We ran r2SCAN+rVV10 on the etch step (*Ge)(*GeH)2GeF + F2(g) → (*GeH)2GeF2 + *GeF (F2 breaking the Ge-Ge back bond) on Ge(110):H (1 H per top Ge) (lateral cell size: 1.36 nm²) and found that its vibrational zero-point correction to the product energy with respect to the infinitely separated reactants is 0.05 eV.